First-principles data

| formula | symmetry | functional | result |
|---|---|---|---|
| Sr2Au2SbAs | #187 | r2SCAN+rVV10 | C11 144 GPa; C12 67.5 GPa; C13 25.9 GPa; C33 74.4 GPa; C44 27.9 GPa |
| double perovskite Ca2CrTaO6 | - | r2SCAN+U | C44 111 GPa; C55 97.2 GPa; C66 119 GPa; C15 0.4 GPa; C25 -3.0 GPa; C35 7.3 GPa |